Calculated properties

* a single W adatom on Au(111) under 1.5% of biaxial tension: r2SCAN+rVV10 (remark: this method missed its lab check on metal adatoms; the adatom is metastable, as it's lower once it enters or rearranges the surface) adsorption energy from the free atom (negative if bound) -3.254 eV